Calculated properties

Nb2S5 (space group I4/mmm), at 2 GPa by CHGNet 0.3.0 (machine-learned potential) → volume 33.3 Å³/atom
B2 RuSi, at 12 GPa by PW91 → volume 12.2 Å³/atom
NbVSe5 (space group Pmn21) by PBE → volume 29.5 Å³/atom
CGe2Si7 (space group R3m) by GFN1-xTB (tight binding) → volume 20.2 Å³/atom